Ti4MoN4 in I4/m by r²SCAN => resistivity times mean free path along worst axis 33.6 ×10⁻¹⁶ Ω m²
NbW14Mo in Cmmm by r²SCAN => resistivity times mean free path along worst axis 10.3 ×10⁻¹⁶ Ω m²
HfTi2Te in Pnma by r²SCAN => resistivity times mean free path along worst axis 26.6 ×10⁻¹⁶ Ω m², spin polarisation of current 4 %
Mg5Au in P-62m by r²SCAN => resistivity times mean free path along worst axis 17.8 ×10⁻¹⁶ Ω m²
Ti10C9 in C2/c by r²SCAN => resistivity times mean free path along worst axis 38.5 ×10⁻¹⁶ Ω m²
SrAg2As2 in P4/nmm by r²SCAN => resistivity times mean free path along worst axis 67.4 ×10⁻¹⁶ Ω m²
Sr2Pd6BiSb in C2/m by r²SCAN => resistivity times mean free path along worst axis 26.8 ×10⁻¹⁶ Ω m²
Tm4Ni2InGe4 in C2/m by r²SCAN => resistivity times mean free path along worst axis 44.2 ×10⁻¹⁶ Ω m²
Na3Sc2PaS6 in C2/m by r²SCAN => resistivity times mean free path along worst axis 600 ×10⁻¹⁶ Ω m²
Ni15RhZn4 in P4/mmm by r²SCAN => resistivity times mean free path along worst axis 20.0 ×10⁻¹⁶ Ω m², spin polarisation of current 36 %
Sr2Cu3ZnAl4 in P-4m2 by r²SCAN => resistivity times mean free path along worst axis 18.7 ×10⁻¹⁶ Ω m²
Y2RhIr4B4 in Fmmm by r²SCAN => resistivity times mean free path along worst axis 35.4 ×10⁻¹⁶ Ω m²